PBE0-D3(BJ) predicts that the gas-phase reaction Mn(dmae)2 → Mn(dmae) + dmae (dmae: 2-dimethylaminoethoxo) has a Mn-O bond length to the leaving ligand in the reactant of 1.913 Å, a Mn-N bond length to the leaving ligand in the reactant of 2.313 Å, a total Wiberg-Mayer bond order to the leaving ligand of 0.63, a sum of Bader atomic charges over the leaving ligand in the reactant of -0.70 e and an unrelaxed electronic dissociation energy of 443 kJ/mol.